Simulation summary

| compound | symmetry | theory | E_form [eV per atom] |
|---|---|---|---|
| cubic Ni1 W3 | Pm-3m | MACE-MPA-0 (machine-learned potential) | 0.14 |
| trigonal Ag3 Li1 Mg2 | P-3m1 | PBE+D4 | -0.16 |
| InGaBP3 | Imm2 | LDA | -0.09 |
| trigonal In1 N2 Ta1 | P3m1 | PBEsol | -0.39 |